Simulation summary

[rev-vdW-DF2//r2SCAN+rVV10] otherwise adsorbate-free GaAs(110) surface, reaction Ga(CH3)2* → GaCH3* + CH3(g) (desorption of a radical) at a surface As atom, 1.35 nm² cell (remark: not checked against measurements; includes a rearrangement of the surface): energy change on desorption = 2.60 eV
[rev-vdW-DF2//r2SCAN+rVV10] hydrogen-covered 4H-SiC(11-20), reaction H* → H(g) (desorption of a radical) at a surface Si atom, 1.07 nm² cell (remark: not checked against measurements): energy change on desorption = 3.98 eV